First-principles data

PBE0-D3(BJ)/SMD//B3LYP-D4 gives the aqueous cleavage of the Si-H bond of SiH2(NH2)-H (a cluster model of hydrogen-rich nitride or polysilazane) by water (neat H₂O, associative path, 3 added explicit H₂O) (remark: this method missed its lab check; probably overstates the barrier, as another protonated group would leave first) a Gibbs energy barrier at 25 °C (largest rise from the reactants or any minimum reached first) of 90.6 kJ/mol and a log10 of the Eyring rate per bond in s⁻¹ (25 °C, in pure water) of -3.1.

ωB97M-V/SMD//B3LYP-D4 predicts that the aqueous cleavage of the Si-O bond of Si(CH3)2-O in the ring Si(CH3)2O(SiH2O) (a cluster model of a low-k organosilicate) by HF with H3O⁺ (3 further explicit waters, etchant at 1 mol/L, its parts already together, associative path) (remark: this method missed its lab check) has a Gibbs energy barrier at 25 °C (largest rise from the reactants or any minimum reached first) of 36.3 kJ/mol and a log10 of the Eyring rate per bond in s⁻¹ (25 °C, 1 mol/L of preassociated etchant) of 6.4.

LC-ωPBE-D3(BJ)/SMD//B3LYP-D4 gives the aqueous cleavage of the Si-N bond of Si(NHSiH3)(NH2)2-NH2 (a cluster model of silicon nitride) by water (helped by NH3) (3 further explicit waters, etchant at 1 mol/L, an alternative to the lowest path found, associative path) (remark: this method missed its lab check; ωB97M-V's Si-N barriers are far below those from measured etch rates) a Gibbs energy barrier at 25 °C (largest rise from the reactants or any minimum reached first) of 65.1 kJ/mol.

r2SCAN-D4/SMD//B3LYP-D4 gives the aqueous cleavage of the Si-C bond of SiH-CH2 at a corner of the cage Si4(CH2)6, whose other corners bear H (a cluster model of SiC) by acid hydrolysis with H3O⁺ (3 additional explicit water molecules, 1 M etchant, dissociative pathway) (remark: this method missed its lab check; probably too high, as the hydronium must stay beside the bond) a Gibbs energy barrier at 25 °C (largest rise from the reactants or any minimum reached first) of 171.6 kJ/mol and a log10 of the Eyring rate per bond in s⁻¹ (25 °C, 1 mol/L of etchant) of -17.3.

r2SCAN-D4/SMD//B3LYP-D4 predicts that aqueous-phase Hf–N bond scission by F⁻ in the model cluster HfF$_{3}$-NH$_{2}$ for the oxidised surface of hafnium nitride (3 additional explicit water molecules, 1 M etchant, pathway in which the metal first binds the incoming group) (remark: this method missed its lab check; the metal has fewer neighbors than in many solids, so may react far more easily than its film; the metal may hold too few waters; ωB97M-V's barriers on metals are below measured ones) has a Gibbs energy barrier at 25 °C (largest rise from the reactants or any minimum reached first) of 49.1 kJ/mol and a log10 of the Eyring rate per bond in s⁻¹ (25 °C, 1 mol/L of etchant) of 4.2.

LC-ωPBE-D3(BJ)/SMD//B3LYP-D4 gives the aqueous oxidation of the Si-Si bond of SiH-Si at a corner of a ten-atom cage cut from silicon and capped with H, as on a (111) face (a cluster model of silicon) by H2O2 with F⁻ (3 extra explicit H2O, preassociated etchant at 1 mol/L, multistep oxidation) (remark: this method missed its lab check) a Gibbs energy barrier at 25 °C (largest rise from the reactants or any minimum reached first) of 130.9 kJ/mol and a log10 of the Eyring rate per bond in s⁻¹ (25 °C, 1 mol/L of preassociated etchant) of -10.1.

ωB97M-V/C-PCM//B3LYP-D4 predicts that the aqueous oxidation of the Si-Ge bond of Si(OH)3-Ge(SiH3)3 (a cluster model of SiGe) by HO2⁻ (3 further explicit waters, etchant at 1 mol/L, an alternative to the lowest path found, multistep oxidation) (remark: this method missed its lab check; ωB97M-V's barriers for Ge and SiGe are far above those from measured etch rates) has a Gibbs energy barrier at 25 °C (largest rise from the reactants or any minimum reached first) of 61.6 kJ/mol.

r2SCAN-D4/SMD//B3LYP-D4 predicts that aqueous-phase scission of the silicon–nitrogen bond in Si(CH$_{3}$)$_{2}$(NH$_{2}$)-NHSiH$_{3}$ (a molecular model for SiCN) by the H$_{2}$F$_{3}$⁻ ion (explicit solvation by 3 further H2O, 1 mol dm⁻³ etchant, by an associative mechanism) (remark: this method missed its lab check; probably overstates the barrier, as another protonated group would leave first; ωB97M-V's Si-N barriers are far below those from measured etch rates) has a Gibbs energy barrier at 25 °C (largest rise from the reactants or any minimum reached first) of 43.4 kJ/mol and a log10 of the Eyring rate per bond in s⁻¹ (25 °C, 1 mol/L of etchant) of 5.2.

ωB97M-V/C-PCM//B3LYP-D4 predicts that the wet-etch scission of the Si-Si bond of the boron-doped silicon model cluster Si(OH)$_{3}$-SiH$_{2}$BH$_{3}$⁻ by OH⁻ (3 added explicit waters, c(etchant) = 1 mol/L, associative path instead of the lowest path located) (remark: this method missed its lab check; continuum solvation is poor at so high a charge) has a Gibbs energy barrier at 25 °C (largest rise from the reactants or any minimum reached first) of 79.4 kJ/mol.

r2SCAN-D4/SMD//B3LYP-D4 gives the aqueous cleavage of the Si-O bond of Si(OH)3-OSiH3 (a cluster model of SiO2) by H3PO4 (1 further explicit water, etchant at 1 mol/L, an alternative to the lowest path found, associative path) (remark: this method missed its lab check) a Gibbs energy barrier at 25 °C (largest rise from the reactants or any minimum reached first) of 68.0 kJ/mol.

ωB97M-V/C-PCM//B3LYP-D4 predicts that Si–N bond cleavage by HF together with H$_{3}$O⁺ in the silicon nitride cluster model Si(NHSiH$_{3}$)(OH)$_{2}$-NHSiH$_{3}$ in aqueous solution (reactants plus 3 explicit H2O, preformed etchant complex conc. 1 M, associative mechanism, alt. to lowest path found) (remark: this method missed its lab check; rough, as a constrained structure stands in for a saddle; ωB97M-V's Si-N barriers are far below those from measured etch rates) has a Gibbs energy barrier at 25 °C (largest rise from the reactants or any minimum reached first) of 34.7 kJ/mol.

PBE0-D3(BJ)/SMD//B3LYP-D4 gives the Mo–N bond-breaking step in wet etching of surface-oxidized molybdenum nitride by aqueous H$_{2}$O$_{2}$ (MoO$_{2}$(OH)-NHMoO$_{2}$OH cluster, no O–O scission) (3 additional explicit water molecules, 1 M etchant, pathway in which the metal first binds the incoming group) (remark: this method missed its lab check; the metal has fewer neighbors than in many solids, so may react far more easily than its film; the metal may hold too few waters; ωB97M-V's barriers on metals are below measured ones; forms with a further bridge, which can be much lower, were left out) a Gibbs energy barrier at 25 °C (largest rise from the reactants or any minimum reached first) of 8.4 kJ/mol and a log10 of the Eyring rate per bond in s⁻¹ (25 °C, 1 mol/L of etchant) of 11.3.

PBE0-D3(BJ)/SMD//B3LYP-D4 gives the hydrolysis of the Ge-H bond of Ge(SiH$_{3}$)$_{3}$-H (a cluster model of SiGe) by water assisted by H$_{3}$PO$_{4}$ in aqueous solution (with 3 extra water molecules treated explicitly, 1 mol L⁻¹ etchant, direct pathway involving no adduct) (remark: this method missed its lab check; ωB97M-V's barriers for Ge and SiGe are far above those from measured etch rates) a Gibbs energy barrier at 25 °C (largest rise from the reactants or any minimum reached first) of 147.5 kJ/mol and a log10 of the Eyring rate per bond in s⁻¹ (25 °C, 1 mol/L of etchant) of -13.1.

ωB97M-V/SMD//B3LYP-D4 gives the wet-etch reaction in which aqueous F⁻ breaks the Si-Si bond of silicon modeled as a SiH$_{2}$(SiH$_{3}$)-SiH$_{3}$ cluster (4 added explicit waters, c(etchant) = 1 mol/L, associative path instead of the lowest path located) (remark: this method missed its lab check) a Gibbs energy barrier at 25 °C (largest rise from the reactants or any minimum reached first) of 113.9 kJ/mol.

r2SCAN-D4/SMD//B3LYP-D4 gives water-induced Si–O bond scission in aqueous Si(OSiH$_{3}$)(OH)$_{2}$-OSiH$_{3}$ (a molecular model of SiO$_{2}$) (1 further explicit water, in pure water, associative path) (remark: this method missed its lab check) a Gibbs energy barrier at 25 °C (largest rise from the reactants or any minimum reached first) of 100.4 kJ/mol and a log10 of the Eyring rate per bond in s⁻¹ (25 °C, in pure water) of -4.8.

PBE0-D3(BJ)/SMD//B3LYP-D4 gives the aqueous cleavage of the Si-C bond of SiF3-C2H5 (a cluster model of a low-k film, as made or after a plasma) by HF (3 further explicit waters, etchant at 1 mol/L, associative path) (remark: this method missed its lab check) a Gibbs energy barrier at 25 °C (largest rise from the reactants or any minimum reached first) of 134.1 kJ/mol and a log10 of the Eyring rate per bond in s⁻¹ (25 °C, 1 mol/L of etchant) of -10.7.

ωB97M-V/C-PCM//B3LYP-D4 predicts that aqueous-phase scission of the molybdenum–oxygen bond in MoO$_{2}$(OH)-OMoO$_{2}$OH (a molecular model for MoO$_{3}$) by the HF$_{2}$⁻ ion (no further explicit waters, etchant at 1 mol/L, an alternative to the lowest path found, a path on which the metal first binds the new group) (remark: this method missed its lab check; the metal has fewer neighbors than in many solids, so may react far more easily than its film; the metal may hold too few waters; with so few waters the barrier may be far off; ωB97M-V's barriers on metals are below measured ones; forms with a further bridge, which can be much lower, were left out) has a Gibbs energy barrier at 25 °C (largest rise from the reactants or any minimum reached first) of 45.9 kJ/mol.

DLPNO-CCSD(T)/CBS//B3LYP-D4 plus ωB97M-V/SMD solvation gives the cleavage of the Ga–P bond by HF in water for the Ga(OH)$_{2}$(H$_{2}$O)-PH$_{2}$ cluster model of GaP (with 3 extra water molecules treated explicitly, 1 mol L⁻¹ etchant, direct pathway involving no adduct) (remark: this method missed its lab check; the metal has fewer neighbors than in many solids, so may react far more easily than its film; the metal may hold too few waters; ωB97M-V's barriers on metals are below measured ones) a Gibbs energy barrier at 25 °C (largest rise from the reactants or any minimum reached first, even off the path) of 75.0 kJ/mol and a log10 of the Eyring rate per bond in s⁻¹ (25 °C, 1 mol/L of etchant) of -0.3.

r2SCAN-D4/SMD//B3LYP-D4 predicts that the aqueous cleavage of the Si-O bond of Si-OH at a corner of the cube Si8O12, whose other corners bear H (a cluster model of SiO2) by acid hydrolysis with H3O⁺ (explicit solvation by 3 further H2O, 1 mol dm⁻³ etchant, by an associative mechanism) (remark: this method missed its lab check; probably too high, as the hydronium must stay beside the bond) has a Gibbs energy barrier at 25 °C (largest rise from the reactants or any minimum reached first) of 89.3 kJ/mol and a log10 of the Eyring rate per bond in s⁻¹ (25 °C, 1 mol/L of etchant) of -2.9.

ωB97M-V/SMD//B3LYP-D4 gives Si–O bond cleavage in Si(OSiH$_{3}$)(OH)$_{2}$-OH (a cluster model of SiO$_{2}$) by H$_{3}$PO$_{4}$ together with H$_{3}$O⁺ in aqueous solution (associative reaction path, 1 M etchant as a preformed complex, 3 added explicit waters) (remark: this method missed its lab check) a Gibbs energy barrier at 25 °C (largest rise from the reactants or any minimum reached first) of 67.7 kJ/mol and a log10 of the Eyring rate per bond in s⁻¹ (25 °C, 1 mol/L of preassociated etchant) of 0.9.

LC-ωPBE-D3(BJ)/SMD//B3LYP-D4 predicts that the aqueous cleavage of the Si-N bond of Si(OPO(OH)2)(OH)2-NHSiH3 (a cluster model of nitride in phosphoric acid) by HF2⁻ with NH4⁺ (associative reaction path, 1 M etchant as a preformed complex, 3 added explicit waters) (remark: this method missed its lab check; ωB97M-V's Si-N barriers are far below those from measured etch rates) has a Gibbs energy barrier at 25 °C (largest rise from the reactants or any minimum reached first) of 18.0 kJ/mol and a log10 of the Eyring rate per bond in s⁻¹ (25 °C, 1 mol/L of preassociated etchant) of 9.6.

ωB97M-V/C-PCM//B3LYP-D4 gives the aqueous-phase reaction between OH⁻ and SiH$_{3}$–OSiH$_{3}$ (hydrogen silsesquioxane cluster model) that breaks the Si–O bond (explicit solvation by 3 further H2O, 1 mol dm⁻³ etchant, by an associative mechanism) (remark: this method missed its lab check) a Gibbs energy barrier at 25 °C (largest rise from the reactants or any minimum reached first) of 30.6 kJ/mol and a log10 of the Eyring rate per bond in s⁻¹ (25 °C, 1 mol/L of etchant) of 7.4.

PBE0-D3(BJ)/SMD//B3LYP-D4 gives the cleavage of the In–N bond by HCl in water for the In(OH)$_{2}$(H$_{2}$O)-NH$_{2}$ cluster model of InN (3 additional explicit water molecules, 1 M preassociated etchant, incoming ligand binds to the metal first) (remark: this method missed its lab check; the metal has fewer neighbors than in many solids, so may react far more easily than its film; the metal may hold too few waters; ωB97M-V's barriers on metals are below measured ones) a Gibbs energy barrier at 25 °C (largest rise from the reactants or any minimum reached first) of 47.8 kJ/mol and a log10 of the Eyring rate per bond in s⁻¹ (25 °C, 1 mol/L of preassociated etchant) of 4.4.

r2SCAN-D4/SMD//B3LYP-D4 gives the aqueous-phase H$_{3}$O⁺-promoted hydrolysis of the Si–O linkage in Si(OH)$_{3}$-OH (1 extra explicit H2O, etchant concentration 1 mol/L, stepwise via adduct) (remark: this method missed its lab check; with so few waters the barrier may be far off) a Gibbs energy barrier at 25 °C (largest rise from the reactants or any minimum reached first) of 60.2 kJ/mol and a log10 of the Eyring rate per bond in s⁻¹ (25 °C, 1 mol/L of etchant) of 2.3.

r2SCAN-D4/SMD//B3LYP-D4 gives the solution-phase oxidation by ClO⁻ of the Si–Si linkage in Si(SiH$_{3}$)(OH)$_{2}$–SiH$_{3}$ (a cluster mimicking silicon, with water as solvent) (+3 explicit H2O, 1 M etchant, 1-step oxidation) (remark: this method missed its lab check; only the oxidant's O transfer was searched, and its Cl transfer may be much faster) a Gibbs energy barrier at 25 °C (largest rise from the reactants or any minimum reached first) of 39.7 kJ/mol and a log10 of the Eyring rate per bond in s⁻¹ (25 °C, 1 mol/L of etchant) of 5.8.

PBE0-D3(BJ)/SMD//B3LYP-D4 gives aqueous-phase scission of the hafnium–oxygen bond in Hf(OH)$_{3}$-OHf(OH)$_{3}$ (a molecular model for HfO$_{2}$) by the OH⁻ ion (extra explicit H2O: 4, etchant: 1 mol/L, reaction type: hydrolysis) (remark: this method missed its lab check; the metal has fewer neighbors than in many solids, so may react far more easily than its film; the metal may hold too few waters; ωB97M-V's barriers on metals are below measured ones; forms with a further bridge, which can be much lower, were left out) a Gibbs energy barrier at 25 °C (largest rise from the reactants or any minimum reached first) of 57.8 kJ/mol and a log10 of the Eyring rate per bond in s⁻¹ (25 °C, 1 mol/L of etchant) of 2.7.

ωB97M-V/SMD//B3LYP-D4 predicts that the aqueous oxidation of the Ge-Si bond of Ge(OH)F2-SiH3 (a cluster model of SiGe) by HO2⁻ (3 further explicit waters, etchant at 1 mol/L, a second alternative to the lowest path found, multistep oxidation) (remark: this method missed its lab check; ωB97M-V's barriers for Ge and SiGe are far above those from measured etch rates) has a Gibbs energy barrier at 25 °C (largest rise from the reactants or any minimum reached first) of 137.2 kJ/mol.

ωB97M-V/SMD//B3LYP-D4 predicts that the aqueous oxidation of the Si-H bond of Si(OSiH3)2(SiH3)-H (a cluster model of silicon's native oxide) by H2O2 with HF (3 further explicit waters, etchant at 1 mol/L, its parts already together, an alternative to the lowest path found, one-step oxidation) (remark: this method missed its lab check; probably too high, as this functional overestimates saddles with a long O-O bond) has a Gibbs energy barrier at 25 °C (largest rise from the reactants or any minimum reached first) of 153.3 kJ/mol.

ωB97M-V/C-PCM//B3LYP-D4 predicts that the aqueous cleavage of the Si-H bond of SiH-H on an edge of a ten-atom cage cut from silicon and capped with H, as on a (100) face (a cluster model of silicon) by HF with H3O⁺ (direct mechanism with no adduct intermediate, 3 additional explicit waters, preformed etchant complex at 1 mol/L) (remark: this method missed its lab check) has a Gibbs energy barrier at 25 °C (largest rise from the reactants or any minimum reached first) of 114.2 kJ/mol and a log10 of the Eyring rate per bond in s⁻¹ (25 °C, 1 mol/L of preassociated etchant) of -7.2.

DLPNO-CCSD(T)/CBS//B3LYP-D4 plus ωB97M-V/SMD solvation gives the aqueous cleavage of the Ga-As bond of Ga(OH)2(H2O)-AsH2 (a cluster model of GaAs) by HCl (3 further explicit waters, etchant at 1 mol/L, its parts already together, a path on which the metal first binds the new group) (remark: this method missed its lab check; the metal has fewer neighbors than in many solids, so may react far more easily than its film; the metal may hold too few waters; ωB97M-V's barriers on metals are below measured ones) a Gibbs energy barrier at 25 °C (largest rise from the reactants or any minimum reached first) of 87.1 kJ/mol and a log10 of the Eyring rate per bond in s⁻¹ (25 °C, 1 mol/L of preassociated etchant) of -2.5.

PBE0-D3(BJ)/SMD//B3LYP-D4 gives the aqueous GeH$_{2}$(GeH$_{3}$)-H + NH$_{2}$O⁻ reaction (Ge–H scission in a cluster model of Ge) (explicit solvation by 3 further H2O, 1 mol dm⁻³ etchant, by an associative mechanism) (remark: this method missed its lab check; ωB97M-V's barriers for Ge and SiGe are far above those from measured etch rates) a Gibbs energy barrier at 25 °C (largest rise from the reactants or any minimum reached first) of 123.2 kJ/mol and a log10 of the Eyring rate per bond in s⁻¹ (25 °C, 1 mol/L of etchant) of -8.8.

DLPNO-CCSD(T)/CBS//B3LYP-D4 plus ωB97M-V/SMD solvation predicts that aqueous F⁻-induced Si–Si bond cleavage in SiH$_{3}$–SiH$_{3}$, a cluster model for silicon (explicit solvation by 2 further H2O, 1 mol dm⁻³ etchant, by an associative mechanism) (remark: this method missed its lab check; rough, as its top isn't a saddle) has a Gibbs energy barrier at 25 °C (largest rise from the reactants or any minimum reached first) of 75.7 kJ/mol and a log10 of the Eyring rate per bond in s⁻¹ (25 °C, 1 mol/L of etchant) of -0.5.